Simulation summary

Compound, Symmetry, Case, Theory, Remark, Result
Ti on Zn's site with added H near the interface of amorphous HfO2 on amorphous InGaZn4O7, -, 2.0 Å into the amorphous InGaZn4O7 from interface 1, HISS, one site in one model; an unsure charge correction; not checked against measurements, passivation reaction energy (negative if exothermic) exchanging atoms with H2 molecules (Fermi level at mid-gap of amorphous InGaZn4O7) -2.06 eV
amorphous In-Ga-Zn oxide (In:Ga:Zn = 5:1:6), -, "H atom (neighbours In at 1.78 Å (which has 4 O); nearest O at 2.45 and 2.47 Å) at an O vacancy holding one H (charge 0; as H on metal; the missing O was bonded to 2 In and 2 Zn; nearest metals In at 2.0 Å, Zn at 2.0 Å, In at 2.2 Å, Zn at 2.7 Å and Ga at 3.6 Å)", HSE06 on r²SCAN geometries, a learned potential made the glass; this form is never the stable one in HSE06, net s spin on the atom (in its PAW sphere) 0.016 electrons
the 180° domain wall on (31-40) in wurtzite AlP, -, "an IDB* with a kink every 3½ cells, whose step moves those kinks, at +3% biaxial strain across the polar axis", HSE06 on r²SCAN+rVV10 geometries, not checked against measurements; small changes of the gap are unreliable, "theoretical band gap (of a single domain, on the supercell's k-mesh) 2.4 eV; theoretical band gap (with the walls, on the supercell's k-mesh) 2.3 eV; valence band edge relative to a single domain's 0.07 eV; conduction band edge relative to a single domain's -0.01 eV"
D022 Al3Nb, -, "J ∥ [1-10] on (111), single crystal, diffuse surfaces with p = 0, Strukturbericht D0_22", r²SCAN + a Boltzmann size-effect model, not checked against measurements; its bulk resistivity comes from a calculation that missed its lab check, thin-film resistivity at 295 K (5 nm thick) 103 μΩ cm; thin-film resistivity at 295 K (10 nm thick) 68.4 μΩ cm; thin-film resistivity at 295 K (20 nm thick) 48.0 μΩ cm
gaseous SiF2ClBr, -, name: bromochlorodifluorosilane, r²SCAN-D4//ωB97X-D3(BJ), -, adiabatic ionization energy 11.09 eV
H interstitial in 2:1:2 (In:Ga:Zn) amorphous In-Ga-Zn oxide, -, 161-atom model no. 4, HSE06 (relaxed in HSE06), "a learned potential made the glass; the activation energy is too high, to judge by measurements; corrected for the glass's own relaxation", long-range migration barrier from the deepest site (charge +1) 1.30 eV
amorphous In-Ga-O with In:Ga = 3:1, -, "O atom (of a hydroxyl; neighbours In at 2.08 Å (which has 6 O), In at 2.17 Å (6 O), In at 2.18 Å (6 O); H at 1.058 Å; 1.06 Å from the defect) at interstitial H (charge -1; as a hydroxyl; nearest metals Ga at 2.5 Å, Ga at 2.5 Å, In at 2.5 Å, In at 2.6 Å and In at 2.7 Å)", HSE06 on r²SCAN geometries, "such values missed their lab check; a learned potential made the glass; metals trap two of the electrons, and in HSE06 such forms are almost never as stable as charge +1; the sign means little, as η is near 1", quadrupole coupling C_Q of ¹⁷O 1.40 MHz; field-gradient asymmetry η 0.52
dissociation of adsorbed CH3C(CH)OH into adsorbed CH3C(CH)O and H on Cu(111), -, -, rev-vdW-DF2, -, O-H distance in the transition state (breaking bond) 1.50 Å; magnitude of the transition state's imaginary frequency (rigid slab) 1027 cm-1; net Bader charge on the adsorbate in the transition state -0.64 e; zero-point correction to the forward barrier -0.20 eV
gaseous SiEtF, -, name: ethylfluorosilicon, PBE0-D3(BJ)//ωB97X-D3(BJ), not checked against measurements, vertical ionization energy 8.67 eV; adiabatic ionization energy 8.35 eV; vertical electron affinity 0.43 eV; anion vertical detachment energy 0.70 eV
PSG with a 1:8 P:Si atomic ratio (modeled as Si32P4O74), -, "reaction Si-O + HF → Si-F + H-O of one molecule with one Si-O bond, one site chosen for a low-lying TS, d(Si–O) = 1.63 Å, ∠Si–O–Si = 127°, 4 O on the attacked Si, 2 Si on the leaving O", rev-vdW-DF2 on r²SCAN+rVV10 geometries, not checked against measurements; the glass is a bond-switching model, energy of the molecule beside the bond before it reacts (relative to the free gas and the empty glass) -0.40 eV
methylated a-SiO2 (SiOCH model) with 2.8 Si-CH3 and 1.4 OH per nm², -, "reaction Ru(cymene)(chd) → Ru(cymene)* + chd (Ru(cymene)(chd) = (1,3-cyclohexadiene)(p-cymene)ruthenium), 1.45 nm² supercell", HSE06-D3(BJ)//r²SCAN+rVV10, not checked against measurements; one patch of a glass that a learned potential made; the slab may have a lower form, reaction energy (from the separated reactants to the separated products) 2.84 eV
second transition state in the aqueous oxidation of the Si-Si bond of Si(OH)3-SiH2OH (a cluster model of silicon) by HO2⁻, -, "3 further explicit waters, etchant at 1 mol/L, multistep oxidation; at this point: Si-O forms and Si-O breaks", B3LYP-D4/C-PCM, -, Si-Si distance (bond to the leaving group) 2.321 Å; magnitude of the imaginary frequency 91 cm-1; Si-O distance (forming bond) 2.278 Å; angle between the forming bond and the bond to the leaving group 70 degrees
amorphous Al2O3 surface bearing 7.2 OH groups per nm², -, "reaction Ru(tmm)(CO)3 → Ru(tmm)(CO)2* + CO (Ru(tmm)(CO)3 = tricarbonyl(trimethylenemethane)ruthenium) at a full inhibitor layer of (dimethylamino)trimethylsilane (bound by SiMe3(NMe2) + H* → SiC3H9* + C2H7N; 2.7 per nm²), 1.11 nm² supercell", optB88-vdW//r²SCAN+rVV10, "not checked against measurements; a higher saddle may lie on the way; from a constrained structure, not a true saddle; one patch of a glass that a learned potential made; the slab has a lower form", "transition-state energy (relative to the separated reactants) 2.42 eV; activation barrier (from the adsorbed state) 3.28 eV; shift of the transition-state energy by the inhibitor (inhibited less uninhibited surface, each at its best site) 1.85 eV"
Al2O3/Al0.25Ga0.75N(0001), -, O atom (bonded to 3 Al at 1.73 to 1.89 Å; 2.7 Å from the defect's centre; 5.2 Å into the amorphous Al2O3 from the interface at the Ga face (0001) of Al0.25Ga0.75N) at an O vacancy (charge +2; 3.2 Å into the amorphous Al2O3 from the interface at the N face (000-1) of Al0.25Ga0.75N) in a stack, HSE06 ΔSCF, atoms' shifts narrowly missed their lab check; one small model of the interface; the glass has partly ordered; includes a wider rearrangement of the stack; atoms move off their sites, core-level O 1s binding-energy shift (relative to the mean line inside the amorphous Al2O3 without the defect) 1.56 eV
wurtzite AlN with B on 16.7% of the cation sites and Gd on 16.7% of the cation sites, -, "stress-free, one quasi-random Al32B8Gd8N48 cell", LDA, the same calculation in r2SCAN+rVV10 missed its lab check, optical permittivity perpendicular to c 5.53; optical permittivity along c 5.57
gaseous InCl3(CO), -, name: carbonyltrichloroindium, ωB97M-V without VV10//ωB97X-D3(BJ), not checked against measurements, mean static electronic polarizability 13.3 Å³
hydroxylated m-ZrO2(-111) surface (4.5 bridging OH/nm²), -, "reaction O-H* + Hf(NMe2)4 → O-Hf(NMe2)3* + HNMe2 (Hf(NMe2)4 = tetrakis(dimethylamido)hafnium) at a full inhibitor layer of butylphosphonic acid (bound by BuPO3H2 + OH* → PC4H10O3* + H2O; 4.5 per nm²), less one molecule per cell,, 1.33 nm² supercell", optB88-vdW//r²SCAN+rVV10, not checked against measurements; a higher saddle may lie on the way; an unconfirmed saddle; the reference layer relaxed to a lower form, "transition-state energy (relative to the separated reactants) 0.52 eV; activation barrier (from the adsorbed state) 1.67 eV; shift of the transition-state energy by the inhibitor (inhibited less uninhibited surface, each at its best site) 2.73 eV"
amorphous InGaZnO4, -, "In atom (bonded to 6 O; 3.32 Å from the defect) at interstitial H (charge +1; as a hydroxyl; nearest metals In at 2.3 Å, Ga at 2.4 Å, In at 2.5 Å, Ga at 2.6 Å and Ga at 2.9 Å)", r2SCAN, "such values missed their lab check, which had only other elements; a learned potential made the glass", quadrupole coupling C_Q of ¹¹⁵In 133 MHz; field-gradient asymmetry η 0.56
La-substituted polar orthorhombic HfO2 with La on 6.25% of cation sites and 1.56% of the O sites vacant to compensate it, -, "(001) film, ε_xx = ε_yy = -3%, single SQS cell (Hf30La2O63)", r2SCAN, not checked against measurements, theoretical band gap (counting any defect levels) 4.2 eV
MoSi2, #139, "free-standing 0.68 nm thick (110) film, thickness: 3 atomic layers, adsorbate: F (ordered, top side only), coverage: 5.6 atoms/nm²", r2SCAN, -, height of F above the film's highest atom 1.66 Å; shortest distance from adsorbed F to Si 1.66 Å
gas-phase reaction GeH3(CF3) → GeH2 + CHF3, -, -, PBE0-D3(BJ), not checked against measurements, reaction enthalpy at 298 K 122.9 kJ/mol; reaction entropy at 298 K and 1 bar 154 J/(mol K)
reaction Ru(CH3C(O)CHC(CH2)O)(acac)2* → Ru(acac)2* + CH3C(O)CHC(CH2)O* on Ru(0001), -, acac: acetylacetonate, rev-vdW-DF2, "this method puts whole depositions too far uphill; close to its periodic image, so may depend on the cell's size", reaction energy (each species adsorbed separately) -0.54 eV
amorphous TiO2 with 4.1 OH per nm², -, "reaction O-[C5H13O2Si]* + MoO2Cl2 → O-MoOCl2(O[C5H13O2Si])* at a full inhibitor layer of trimethoxy(propyl)silane (bound by Si(nPr)(OMe)3 + H* → SiC5H13O2* + CH4O; 2.0 per nm²), 1.46 nm² cell", r²SCAN+rVV10, an unconfirmed saddle; one patch of a glass that a learned potential made, Bader charge of the reacting Si atom at the transition state 3.18 e; Bader charge of the reacting Mo atom at the transition state 2.55 e
ZrSiO4, I41/amd, "Cl on O's site, with the pure elements as reservoirs", rev-vdW-DF2 with HSE06 band edges, not converged with the cell's size; not checked against measurements, formation energy with Fermi level in mid gap 4.51 eV; most stable charge with Fermi level in mid gap 1 e
borophosphosilicate glass with a 3:2:14 molar ratio of boron to phosphorus to silicon (model composition Si28B6P4O75), -, "one HF molecule, at the bottleneck of one simulation cell, within a ring of 8 Si, 2 B and 10 O, centered 2.28 Å from the nearest atom of the unperturbed glass, shortest contact H···O 1.49 Å", r²SCAN on r²SCAN+rVV10 geometries, "not checked against measurements; the glass is a bond-switching model; for the intact gas, which may also react with the glass", "barrier to permeation (highest point of the easiest path through the glass, relative to the free gas) 0.31 eV; barrier to diffusion (highest point of the easiest path through the glass, relative to the lowest site) 0.92 eV"
aqueous-phase reaction of HF2⁻ and NH4⁺ with the silicon cluster model SiH(SiH3)2-SiH3 that breaks the Si–Si bond, -, "3 extra explicit H2O, [preassociated etchant] = 1 M, associative mechanism", B3LYP-D4/C-PCM, this method missed its lab check, Gibbs energy rise at 25 °C (between the two points that set ωB97M-V's barrier) 142.3 kJ/mol
a-In–Ga–Zn–O with cation ratio In:Ga:Zn = 3:2:1, -, "In atom (neighbours O at 2.01, 2.06, 2.11 and 2.15 Å; nearest metal Ga at 3.27 Å; 3.5 Å from the defect) at interstitial H (charge +1; as a hydroxyl; nearest metals Ga at 2.4 Å, Ga at 2.7 Å, In at 2.8 Å, Ga at 3.1 Å and Ga at 3.4 Å)", HSE06 ΔSCF on r²SCAN geometries, "not checked against measurements; a learned potential made the glass; without the cell's charged background, about 0.2 eV higher per unit of positive charge", core-level In 3d binding-energy shift (relative to its element's mean in the defect-free film) 0.72 eV
Mo atom inserted into amorphous Ta2N, -, "inserted into the largest voids, then relaxed, average over sites", r2SCAN, this method missed its lab check; a learned potential made the glass; other atoms move most in some hops; some hops don't start from their lowest state; single hops understate the barrier to diffusion, barrier of the easiest single hop 1.58 eV; solution energy at the easiest hop's saddle (against bulk Mo) 2.16 eV
Si(100)-(2×1):H with one H on each dimer atom, -, "etch step H(g) → H (on its neighbour Si), with the surface's Si-Si parted (the first reaction of H• near the Si-Si dimer bond of (*O)(*Si)(*SiH)SiH; O inserted in one of its back bonds), 1.18 nm² surface cell", rev-vdW-DF2//r²SCAN+rVV10, not checked against measurements, reaction energy (from the separated reactants to the product) -1.06 eV
GaMe3-adsorbed clean Ir(111) slab, -, "intact molecule, surface coverage 0.98 nm^-2", r²SCAN+rVV10, "at best metastable, as a reacted form is lower in r2SCAN+rVV10", net Bader charge on the adsorbate 0.16 e; work function change on adsorption -1.08 eV
m-ZrO2 (space group P21/c) with substitutional La at 6.25% and Ga at 6.25% of cation sites plus charge-compensating vacancies at 3.12% of O sites, -, "0 GPa, Zr28La2Ga2O62 quasirandom supercell, single configuration", HSE06 on r²SCAN+rVV10 geometries, not checked against measurements; the polar phase is strongly distorted, energy relative to the polar Pca21 phase -34.2 meV per formula unit
dissociative ionization of gas-phase TaFCl3 by electron impact to give TaCl3⁺ + F + 2e⁻, -, -, r²SCAN-D4//ωB97X-D3(BJ), not checked against measurements, thermochemical threshold energy at 0 K 13.45 eV